| Crystal | Symmetry | Case | Functional | Remark | Result | experiment |
|---|---|---|---|---|---|---|
| SmMnGe | P4/nmm | - | MACE-MPA-0 (machine-learned potential) | - | lowest optical phonon at the zone centre (negative if imaginary) 80.16 cm⁻¹ | - |
| Mg3S2Te | P63mc | - | SevenNet-0 (machine-learned potential) | - | volume 26 Å³ per atom | - |
| Zn4S2SeTe | Pm | -2.4% isotropic strain within the (001) plane | r2SCAN | - | volume 22 Å³ per atom | - |
| Zr2PdCu | P4/mmm | - | PBEsol+DMFT | - | largest lasting moment of a d shell in the paramagnet 0.023 μB; largest instantaneous moment of a d shell 0.815 μB; mass enhancement of the quasiparticles 1.005 | - |
| Sc2Rh4TlAl | P4/mmm | - | HSEsol | - | volume 15 Å³ per atom | - |
| Sc4IrCoNi2 | R-3m | - | MACE-MPA-0 (machine-learned potential) | without LO-TO splitting | highest zone-center phonon 234 cm⁻¹ | - |
| CoRu2Fe | P4/mmm | - | BLYP+SOC | - | density of states within about 0.2 eV of the Fermi level 1.275 states/eV per atom; largest spin moment on one atom 0.538 μB; largest orbital moment on one atom, in size 0.016 μB | - |
| Sr2Mg5Si3 | P4mm | - | PBEsol | - | density of states within about 0.2 eV of the Fermi level 0.287 states/eV per atom | - |
| Cu9Zn2Ge | P4/mmm | - | MACE-MPA-0 (machine-learned potential) | - | bulk modulus 120 GPa | - |
| kyanite (Al2SiO5) | - | [010] axis strained uniaxially by +3% | M05 | - | calculated band gap 9.0 eV | unstrained Al2SiO5 (kyanite, P-1): band gap = 9.4 eV (300 K, normal-incidence specular reflectance) |
| Sc4TiCd5 | P4/mmm | +1% biaxial strain in the (110) plane, other dimensions held | HSE06 | - | calculated band gap 0.0 eV | - |
| GaVO4 | C2/m | - | CHGNet 0.3.0+D3(BJ) (machine-learned potential) | - | bulk modulus 114 GPa | - |